Formula & Space group & Case & Method & Result & measured \\
\hline
Sc₂Ta₃Ge₄ & No. 14 & - & DFT-r2SCAN & calculated density 9.78 g/cc; E_hull (compound itself excluded from the hull) -65 meV/atom; cohesion energy 5.96 eV atom⁻¹; density of states at the Fermi energy 0.39 per eV per atom & - \\
arsenopyrite-type FeAsTe & - & - & r2SCAN+rVV10 & calculated density 8.08 g/cc; E_hull (compound itself excluded from the hull) -17 meV/atom; cohesion energy 3.64 eV atom⁻¹ & density 7.98 g/cm³ (arsenopyrite type, 298 K, X-ray density) \\
ZrNi₅B₂ & No. 71 & - & DFT-r2SCAN & calculated density 8.08 g/cc; E_hull (compound itself excluded from the hull) 24 meV/atom; cohesion energy 5.63 eV atom⁻¹; density of states at the Fermi energy 0.39 per eV per atom & - \\
PbGe4O9 & C2 & - & DFT-r2SCAN & calculated density 5.94 g/cc; E_hull (compound itself excluded from the hull) 23 meV/atom; cohesion energy 4.83 eV atom⁻¹ & PbGe4O9 (otjisumeite): density 5.77 g/cm³ (single crystal, calculated from X-ray cell) \\
In₂BiSb & No. 122 & - & r2SCAN+rVV10 & calculated density 6.42 g/cc; E_hull (compound itself excluded from the hull) 2 meV/atom; cohesion energy 2.78 eV atom⁻¹; density of states at the Fermi energy 0.00 per eV per atom & - \\
Zn₃BeSe₄ & No. 121 & - & DFT-r2SCAN & calculated density 5.10 g/cc; E_hull (compound itself excluded from the hull) 10 meV/atom; cohesion energy 3.15 eV atom⁻¹ & - \\
Rb₄TlSbCl₁₂ & No. 141 & spin-restricted & r2SCAN+rVV10 & calculated density 3.54 g/cc; cohesion energy 2.95 eV atom⁻¹ & - \\
Ag₂CdSiS₄ & No. 7 & - & DFT-r2SCAN & calculated density 4.51 g/cc; E_hull (compound itself excluded from the hull) -16 meV/atom; cohesion energy 3.48 eV atom⁻¹ & - \\
NbSbO4 & Pna21 & - & DFT-r2SCAN & calculated density 5.66 g/cc; E_hull (compound itself excluded from the hull) -32 meV/atom; cohesion energy 5.69 eV atom⁻¹ & density 5.68 g/cm³ (stibiocolumbite) \\
Nb₂W₅ & No. 166 & - & DFT-r2SCAN & calculated density 15.97 g/cc; E_hull (compound itself excluded from the hull) 7 meV/atom; cohesion energy 7.58 eV atom⁻¹; density of states at the Fermi energy 0.41 per eV per atom & - \\
bcc Co & - & - & DFT-r2SCAN & calculated density 8.92 g/cc; E_hull (compound itself excluded from the hull) -6 meV/atom; cohesion energy 4.73 eV atom⁻¹; density of states at the Fermi energy 0.93 per eV per atom & Co (P63/mmc): cohesive energy 4.4 eV per atom (sublimation energy); Co (hexagonal, P63/mmc): density 8.9 g/cm³ (298 K) \\
Hf2InC MAX phase & P63/mmc & - & r2SCAN+rVV10 & calculated density 11.54 g/cc; E_hull (compound itself excluded from the hull) -34 meV/atom; cohesion energy 6.77 eV atom⁻¹; density of states at the Fermi energy 0.23 per eV per atom & density 11.57 g/cm³ (theoretical density from lattice parameters) \\
LiSr₂Ga₇ & No. 21 & - & DFT-r2SCAN & calculated density 5.37 g/cc; E_hull (compound itself excluded from the hull) -1 meV/atom; cohesion energy 3.00 eV atom⁻¹; density of states at the Fermi energy 0.32 per eV per atom & - \\
Pd₅GeSb & No. 173 & - & r2SCAN+rVV10 & calculated density 10.83 g/cc; E_hull (compound itself excluded from the hull) 25 meV/atom; cohesion energy 4.61 eV atom⁻¹; density of states at the Fermi energy 0.43 per eV per atom & - \\
Ca7Ag16PdTe16 & C2/m & - & HSEsol & calculated density 6.58 g/cc; E_hull (compound itself excluded from the hull) 36 meV/atom & - \\
LaTiTaO6 & Pna21 & - & DFT-r2SCAN & calculated density 6.81 g/cc; E_hull (compound itself excluded from the hull) -20 meV/atom; cohesion energy 7.19 eV atom⁻¹ & - \\